- SrAgP (space group P63/mmc), at 600 K: DFT (r2SCAN) lattice heat conductivity 1.7 W/m-K, isotope-pure lattice thermal conductivity (LTC) 1.7 W/m-K, lattice thermal conductivity including grain-boundary scattering (100 nm grains) 1.5 W/m-K, thermal diffusivity α (lattice only) 0.98 mm²/s, volumetric heat capacity at constant volume 1.75 MJ/(m³ K), heat-capacity-weighted phonon–phonon linewidth in per cent of frequency 3.2
- ReAlGe (space group I4mm), at 300 K: DFT (r2SCAN) κL,a 22 W/m-K, κL,b 22 W/m-K, κL,c 18 W/m-K
- yttrium oxytelluride (Y2O2Te) (space group Fddd), at 600 K: DFT (r2SCAN) κL,a 2.7 W/m-K, κL,b 2.0 W/m-K, κL,c 2.7 W/m-K
- AlRhF6 (space group R-3), at 600 K: DFT (r2SCAN) κL,a 7.8 W/m-K, κL,b 7.8 W/m-K, κL,c 11 W/m-K